Calculated properties

compound  symmetry  system  theory  remark  result
Cu(111) slab, initially bare, with Cl surface coverage of 18.2 atoms per square nanometre  -  0.66 nm² surface cell  r²SCAN+rVV10  a rebuilt layer, which a real surface needn't reach; from a provisional projection; r2SCAN+rVV10's magnetism here may be an artefact  initial (pre-modification) average ICOHP of the surviving Cu–Cu back bonds of a lifted surface Cu that gains 3 Cl from the added atoms -0.92 eV; average back-bond ICOHP after modification (intact bonds to Cu only, lifted surface Cu coordinated to 3 added Cl) -0.46 eV
surface-hydroxylated m-HfO2(-111) (2.3 OH_t and 2.3 OH_br per nm²)  -  N atom (bonded to 2 H and N, and to Hf of the surface; donating an H bond to O) of intact adsorbed N2H4, adsorbed at a surface density of 0.76 × 10¹⁴ per cm²  HSE06 ΔSCF on r²SCAN+rVV10 geometries  its lab check passed, but had no case like this  N 1s binding energy (referenced to the vacuum level of the adsorbate-free surface, calibrated to one measured line) 405.70 eV
interstitial C in the subsurface of Al/Rh-terminated RhAl(110)  -  1.3 × 10¹⁴ C atoms/cm², most stable position down to a depth of 2.15 Å  RPBE on rescaled rev-vdW-DF2 geometries  the same calculation in rev-vdW-DF2 missed its lab check on pure metals  carbon absorption energy from CH4 gas with release of 2 H2 to the gas phase (positive = endothermic) 4.24 eV; E − E(C on surface) 0.94 eV
cubic rhodium metal  Fm-3m  relaxed [111] tensile loading at a fixed hydrostatic pressure of −2 GPa, stress and strain measured from equilibrium at that pressure  r2SCAN  run without spin, though a magnetic state lies lower at the highest stress  transverse strain ε_[1-10] under an applied tensile strain of 1% -0.2 %; transverse strain ε_[1-10] under an applied tensile strain of 2.5% -0.5 %; transverse strain ε_[1-10] under an applied tensile strain of 5% -0.9 %; transverse strain ε_[1-10] under an applied tensile strain of 7.5% -1.3 %